1. C12H8N6 (space group P2_1/c): r2SCAN+rVV10 energy separation between the two highest valence bands 0.00 eV